DFT results

Formula & Case & Method & Remark & Result \\
\hline
a-SiO$_{2}$ (4.1 Si-CH$_{3}$/nm²) & surface C atom (bonded to 3 H, and to C of the adsorbate; 0.7 Å above the adsorbate-free surface's top heavy atom) beside reacted acetylacetone (enol) (turned into C6H11O2 (with CH3 from the slab, on Si)), adsorbed at a surface density of 0.69 × 10¹⁴ per cm² & r2SCAN ΔSCF on r2SCAN+rVV10 geometries & its lab check passed, but had no case like this; one small patch, and a learned potential made the glass; other products may be lower & C 1s core-electron binding energy (CEBE) from the adsorbate-free substrate's vacuum level on a scale anchored to one measured line 289.65 eV \\
clean Ru(0001) surface & C atom (in C6H7; bonded to H and 2 C, and to Ru of the surface; one of 4 alike) of reacted Pt(MeCp)Me3 (split into C2H6Pt (on Ru), C6H7 (on Ru) and CH3 (on Ru)), adsorbed at a surface density of 0.99 × 10¹⁴ per cm² & r2SCAN ΔSCF on r2SCAN+rVV10 geometries & its lab check passed, but had no case like this; other products may be lower & C 1s BE (vs. E$_{F}$, one-point calibration to experiment) 284.01 eV \\
hydroxylated α-Al$_{2}$O$_{3}$(0001) slab carrying 15.3 bridging OH groups per square nanometer of surface & C atom (bonded to 2 F, and to O of the surface) of intact adsorbed CF2, adsorbed at a surface density of 0.73 × 10¹⁴ per cm² & HSE06 ΔSCF on r2SCAN+rVV10 geometries & its lab check passed, but had no case like this & C 1s core-electron binding energy (CEBE) from the adsorbate-free substrate's vacuum level on a scale anchored to one measured line 293.33 eV \\
hydroxylated monoclinic HfO$_{2}$(-111) surface (2.3 terminal OH/nm², 2.3 bridging OH/nm²) & C atom (in C12H14Hf; bonded to 3 C and Hf; C-C 1.41 to 1.49 Å, C-Hf 2.62 Å) of the adsorbed product of the step O-H* + O-Hf(MeCp)2(OMe)* → (O)2Hf(MeCp)2* + MeOH (earlier: Hf(MeCp)2Me(OMe) binds at O-H and loses Me as CH4), adsorbed at a surface density of 0.76 × 10¹⁴ per cm² & PBEsol ΔSCF on r2SCAN+rVV10 geometries & its lab check passed, but had no case like this; the product may have lower forms & C 1s core-electron binding energy (CEBE) from the adsorbate-free substrate's vacuum level on a scale anchored to one measured line 289.90 eV \\